{"compound": "B2 YIr", "method": "DFT (r2SCAN)", "calculated density [g/cm^3]": 11.70, "ΔE vs. competing phases [meV/atom]": 0, "atomisation energy per atom [eV per atom]": 6.48, "total DOS at the Fermi energy [per eV per atom]": 0.25}
{"compound": "sulvanite Cu3NbTe4", "method": "r²SCAN+rVV10", "calculated density [g/cm^3]": 6.40, "ΔE vs. competing phases [meV/atom]": -77, "atomisation energy per atom [eV per atom]": 3.98}
{"compound": "ThBC", "space_group": "Cmcm", "lab value": "ThBC (P4122): density 9.47 g/cm³ (from unit cell)", "method": "r²SCAN+rVV10", "calculated density [g/cm^3]": 9.68, "ΔE vs. competing phases [meV/atom]": 46, "atomisation energy per atom [eV per atom]": 7.33, "total DOS at the Fermi energy [per eV per atom]": 0.56}
{"compound": "KLi3TiSe4", "space_group": "P-43m", "method": "r²SCAN+rVV10", "calculated density [g/cm^3]": 2.77, "ΔE vs. competing phases [meV/atom]": 31, "atomisation energy per atom [eV per atom]": 3.77}
{"compound": "Ca4MgRh3H12", "space_group": "Im-3m", "method": "DFT (r2SCAN)", "calculated density [g/cm^3]": 4.16, "atomisation energy per atom [eV per atom]": 3.28, "total DOS at the Fermi energy [per eV per atom]": 0.158}
{"compound": "ZrNb", "space_group": "Pm-3m", "method": "DFT (r2SCAN)", "calculated density [g/cm^3]": 7.37, "ΔE vs. competing phases [meV/atom]": 161, "atomisation energy per atom [eV per atom]": 5.90, "total DOS at the Fermi energy [per eV per atom]": 1.37}
{"compound": "Pb2ZrTiO6", "space_group": "R3", "method": "DFT (r2SCAN)", "calculated density [g/cm^3]": 7.98, "ΔE vs. competing phases [meV/atom]": 31, "atomisation energy per atom [eV per atom]": 5.92}
{"compound": "TlPaO4", "space_group": "R-3m", "method": "DFT (r2SCAN)", "calculated density [g/cm^3]": 10.39, "ΔE vs. competing phases [meV/atom]": 23, "atomisation energy per atom [eV per atom]": 5.85}